Calculated properties

| formula | case | functional | remark | result |
|---|---|---|---|---|
| clean Cu(111) | reaction CCTBA → Co2(CO)5(C6H10)* + CO* (CCTBA = dicobalt hexacarbonyl tert-butylacetylene) at a full inhibitor layer of aniline (bound by aniline → C6H6N* + ½ H2; 5.4 per nm²), 1.48 nm² supercell | optB88-vdW//r2SCAN+rVV10 | not checked against measurements; a structure isn't fully relaxed; a surface atom is drawn up, over an unknown barrier; from a constrained structure, not a true saddle; its electronic state is in doubt | apparent activation energy relative to the separated reactants 1.02 eV; activation barrier from the adsorbed state 1.91 eV |
| amorphous Si2N2O with 1.7 NH2, 3.4 OH and 3.4 NH per nm² | reaction O-H* + Ru(EtCp)2 → O-Ru(EtCp)* + EtCpH (Ru(EtCp)2 = bis(ethylcyclopentadienyl)ruthenium) at a full inhibitor layer of (dimethylamino)trimethylsilane (bound by SiMe3(NMe2) + H* → SiC3H9* + C2H7N; 2.5 per nm²), less one molecule per cell,, 1.18 nm² cell | optB88-vdW//r2SCAN+rVV10 | not checked against measurements; its edge-sharing tetrahedra may be unusually reactive; one patch of a glass that a learned potential made; the slab has a lower form | apparent activation energy relative to the separated reactants 1.58 eV; activation barrier from the adsorbed state 2.56 eV; ETS(inhibited) − ETS(uninhibited), each at its best site 0.74 eV; energy of the adsorbed products relative to the separated reactants 1.03 eV; overall energy change of reaction from isolated reactants to isolated products 1.80 eV |
| clean Ru(0001) | reaction Ru(tmm)(CO)3 → Ru(tmm)(CO)2* + CO* (Ru(tmm)(CO)3 = tricarbonyl(trimethylenemethane)ruthenium) at a full inhibitor layer of FC6H4NH2 (bound by FC6H4NH2 → C6H5NF* + ½ H2; 2.5 per nm²), 1.57 nm² supercell | rev-vdW-DF2//r2SCAN+rVV10 | not checked against measurements; from a constrained structure, not a true saddle; the inhibitors move aside, over an unknown barrier; the top may be a constrained point on the way into the layer | apparent activation energy relative to the separated reactants 1.20 eV; ETS(inhibited) − ETS(uninhibited), each at its best site 4.54 eV |
| pristine TiN(100) | reaction ZrCp(NMe2)3 → Zr(NMe2)3* + C5H5* (ZrCp(NMe2)3 = (cyclopentadienyl)tris(dimethylamido)zirconium), 1.16 nm² supercell | rev-vdW-DF2//r2SCAN+rVV10 | r2SCAN+rVV10 missed its lab check on barriers; from a constrained structure, not a true saddle | apparent activation energy relative to the separated reactants -0.85 eV |
| amorphous HfO2 with 6.7 OH/nm² | reaction O-H* + Hf(NMe2)4 → O-Hf(NMe2)3* + HNMe2 (Hf(NMe2)4 = tetrakis(dimethylamido)hafnium) at a full inhibitor layer of phenylphosphonic acid (bound by PhPO3H2 + OH* → PC6H5O3* + H* + H2O; 3.3 per nm²), less one molecule per cell,, 1.19 nm² supercell | rev-vdW-DF2//r2SCAN+rVV10 | not checked against measurements; one patch of a glass that a learned potential made | apparent activation energy relative to the separated reactants -0.15 eV; activation barrier from the adsorbed state 0.70 eV; ETS(inhibited) − ETS(uninhibited), each at its best site 1.52 eV; energy of the adsorbed products relative to the separated reactants -0.98 eV; overall energy change of reaction from isolated reactants to isolated products -2.06 eV |
| amorphous Si3N4 film surface with NH2 and NH site densities of 4.3 and 4.3 nm⁻², respectively | reaction N-H* + Ru(tmm)(CO)3 → N-Ru(CO)3(tmm·H)* (Ru(tmm)(CO)3 = tricarbonyl(trimethylenemethane)ruthenium) at a full inhibitor layer of pinacolborane (bound by HBpin + H* → BC6H12O2* + H2; 1.7 per nm²), 1.16 nm² supercell | ωB97M-V//r2SCAN+rVV10 | not checked against measurements; its edge-sharing tetrahedra may be unusually reactive; one patch of a glass that a learned potential made; the slab has a lower form | apparent activation energy relative to the separated reactants 0.83 eV; activation barrier from the adsorbed state 1.48 eV; ETS(inhibited) − ETS(uninhibited), each at its best site 0.28 eV; energy of the adsorbed products relative to the separated reactants 0.13 eV |
| hydroxylated α-cristobalite SiO2(101) (4.9 single silanols/nm²) | reaction Ru(tmm)(CO)3 → Ru(tmm)(CO)2* + CO (Ru(tmm)(CO)3 = tricarbonyl(trimethylenemethane)ruthenium) at a full inhibitor layer of (dimethylamino)trimethylsilane (bound by SiMe3(NMe2) + H* → SiC3H9* + C2H7N; 2.5 per nm²), 1.63 nm² supercell | HSE06-D3(BJ)//r2SCAN+rVV10 | not checked against measurements | apparent activation energy relative to the separated reactants 2.19 eV; activation barrier from the adsorbed state 2.70 eV; ETS(inhibited) − ETS(uninhibited), each at its best site 1.11 eV; energy of the adsorbed products relative to the separated reactants 1.72 eV; overall energy change of reaction from isolated reactants to isolated products 1.78 eV |
| clean Co(0001) | reaction MoCl5 → MoCl5* (between the inhibitors) at a full inhibitor layer of butylphosphonic acid (bound by BuPO3H2 → PC4H10O3* + ½ H2; 5.4 per nm²), less one molecule per cell,, 1.47 nm² supercell | rev-vdW-DF2//r2SCAN+rVV10 | not checked against measurements; the inhibitors move aside, over an unknown barrier; the top may be a constrained point on the way into the layer | apparent activation energy relative to the separated reactants 0.28 eV |
| OH-terminated wz-CoO(0001), 5.7 bridge-bonded OH per nm², a model for cobalt's native oxide | reaction O-H* + Ru(tmm)(CO)3 → O-Ru(CO)3(tmm·H)* (Ru(tmm)(CO)3 = tricarbonyl(trimethylenemethane)ruthenium) at a full inhibitor layer of aniline (bound by aniline + OH* → C6H6N* + H2O; 3.6 per nm²), 1.40 nm² supercell | rev-vdW-DF2//r2SCAN+rVV10 | not checked against measurements; from a constrained structure, not a true saddle; the true top may be higher; this method nearly closes the oxide's gap | apparent activation energy relative to the separated reactants 2.24 eV; activation barrier from the adsorbed state 2.80 eV; ETS(inhibited) − ETS(uninhibited), each at its best site 1.79 eV |
| clean Mo(110) | reaction InCp → C5H4In* + H* (by C-H scission; InCp = (cyclopentadienyl)indium) at a full inhibitor layer of butanethiol (bound by BuSH → C4H9S* + ½ H2; 5.9 per nm²), 1.54 nm² supercell | rev-vdW-DF2//r2SCAN+rVV10 | not checked against measurements; the inhibitors move aside, over an unknown barrier; the top may be a constrained point on the way into the layer | apparent activation energy relative to the separated reactants 2.93 eV; ETS(inhibited) − ETS(uninhibited), each at its best site 4.92 eV |
| clean Ir(111) | reaction Ru(EtCp)2 → Ru(EtCp)* + EtCp* (Ru(EtCp)2 = bis(ethylcyclopentadienyl)ruthenium), 1.02 nm² supercell | RPBE//r2SCAN+rVV10 | r2SCAN+rVV10 missed its lab check on barriers; a higher saddle may lie on the way; crowded by its periodic images | apparent activation energy relative to the separated reactants 1.17 eV |
| clean W(110) | reaction Hf(MeCp)2Me2 → Hf(MeCp)Me2* + MeCp* (Hf(MeCp)2Me2 = dimethylbis(methylcyclopentadienyl)hafnium) at a full inhibitor layer of acetylacetone (enol) (bound by Hacac → C5H7O2* + ½ H2; 2.7 per nm²), 1.48 nm² supercell | r2SCAN+rVV10 | not checked against measurements; from a constrained structure, not a true saddle; the inhibitors move aside, over an unknown barrier | apparent activation energy relative to the separated reactants 6.86 eV; activation barrier from the adsorbed state 7.56 eV |
| disordered RuO2 layer on Ru(0001), with 3.8 OH per nm² (a model of ruthenium's native oxide) | reaction [C4H10O3P]H* + Ru(EtCp)2 → [C4H10O3P]Ru(EtCp)* + EtCpH (Ru(EtCp)2 = bis(ethylcyclopentadienyl)ruthenium) at a full inhibitor layer of butylphosphonic acid (bound by BuPO3H2 + OH* → PC4H10O3* + H2O; 3.8 per nm²), 1.57 nm² cell | r2SCAN+rVV10 | not checked against measurements; a spectator ligand has slipped on or left its metal; from a constrained structure, not a true saddle; one patch of a glass that a learned potential made | apparent activation energy relative to the separated reactants 1.91 eV; activation barrier from the adsorbed state 2.84 eV |
| bare cubic TaN(100), distorted | reaction butanal → C4H7O* + H* (by C-H scission, on the surface's metal atoms), 1.54 nm² supercell | r2SCAN+rVV10 | this method missed its lab check on barriers; a lower path may exist; a structure isn't fully relaxed; the ideal slab's distortion is peculiar to this cell | apparent activation energy relative to the separated reactants -1.52 eV |
| hydroxyl-covered hexagonal La2O3(0001) (OH coverage 10.0 nm⁻²) | reaction [C4H9S]* + Ru(EtCp)2 → EtCp* + [C4H9S]Ru(EtCp) (Ru(EtCp)2 = bis(ethylcyclopentadienyl)ruthenium) at a full inhibitor layer of butanethiol (bound by BuSH + OH* → C4H9S* + H2O; 5.8 per nm²), 1.20 nm² supercell | optB88-vdW//r2SCAN+rVV10 | not checked against measurements; from a constrained structure, not a true saddle; the slab has a lower form; the surface has many forms, and lower ones may exist | apparent activation energy relative to the separated reactants 9.97 eV |
| clean CoSi2(111) whose top three atomic planes are Si, Co and Si, in that order | reaction [C4H9S]* + HfCl4 → Cl* + [C4H9S]HfCl3 at a full inhibitor layer of butanethiol (bound by BuSH → C4H9S* + H*; 3.6 per nm²), 1.10 nm² supercell | r2SCAN+rVV10 | not checked against measurements; from a constrained structure, not a true saddle | apparent activation energy relative to the separated reactants 0.18 eV; activation barrier from the adsorbed state 0.63 eV |
| amorphous Al2O3 with 7.2 OH per nm² | reaction [C6H6N]* + GaCl3 → Cl* + [C6H6N]GaCl2 at a full inhibitor layer of aniline (bound by aniline + OH* → C6H6N* + H2O; 4.5 per nm²), 1.11 nm² cell | HSE06-D3(BJ)//r2SCAN+rVV10 | not checked against measurements; an unconfirmed saddle; one patch of a glass that a learned potential made; the slab has a lower form | apparent activation energy relative to the separated reactants 1.11 eV; activation barrier from the adsorbed state 1.75 eV |
| bare C54-TiSi2(001) | reaction MoCl5 → MoCl4* + Cl* at a full inhibitor layer of ethanol (bound by EtOH → C2H5O* + H*; 5.1 per nm²), 1.57 nm² cell | rev-vdW-DF2//r2SCAN+rVV10 | not checked against measurements; the inhibitors move aside, over an unknown barrier; the slab has a lower form; the top may be a constrained point on the way into the layer | apparent activation energy relative to the separated reactants -0.70 eV; ETS(inhibited) − ETS(uninhibited), each at its best site 6.11 eV |
| Si0.5Ge0.5(100) with Si–Ge dimers each carrying OH on the Si and H on the Ge, the OH alternating sides along the row | reaction Ge-H* + Ru(tmm)(CO)3 → Ge-Ru(CO)3(tmm·H)* (Ru(tmm)(CO)3 = tricarbonyl(trimethylenemethane)ruthenium) at a full inhibitor layer of (dimethylamino)trimethylsilane (bound by SiMe3(NMe2) + H* → SiC3H9* + C2H7N; 3.3 per nm²), less one molecule per cell,, 1.22 nm² supercell | rev-vdW-DF2//r2SCAN+rVV10 | not checked against measurements; from a constrained structure, not a true saddle; one random arrangement of the alloy | apparent activation energy relative to the separated reactants 0.97 eV; activation barrier from the adsorbed state 1.43 eV; ETS(inhibited) − ETS(uninhibited), each at its best site -0.06 eV |
| pristine NiAl(110) | reaction MoO2Cl2 → MoO2Cl* + Cl* at a full inhibitor layer of butanethiol (bound by BuSH → C4H9S* + ½ H2; 6.5 per nm²), 0.92 nm² supercell | optB88-vdW//r2SCAN+rVV10 | not checked against measurements; an inhibitor lifts off the surface, over an unknown barrier; from a constrained structure, not a true saddle; includes a rearrangement of the surface; the inhibitors move aside, over an unknown barrier; the top may be a constrained point on the way into the layer | apparent activation energy relative to the separated reactants 0.37 eV; activation barrier from the adsorbed state 1.06 eV; ETS(inhibited) − ETS(uninhibited), each at its best site 2.68 eV |
| amorphous WO3 with 4.1 OH/nm² (model of the native oxide on W) | reaction MoCl5 → MoCl4* + Cl* at a full inhibitor layer of ethanol (bound by EtOH + OH* → C2H5O* + H2O; 3.4 per nm²), 1.46 nm² supercell | optB88-vdW//r2SCAN+rVV10 | not checked against measurements; one patch of a glass that a learned potential made | apparent activation energy relative to the separated reactants -0.96 eV; activation barrier from the adsorbed state 0.18 eV; ETS(inhibited) − ETS(uninhibited), each at its best site -0.14 eV; energy of the adsorbed products relative to the separated reactants -1.22 eV |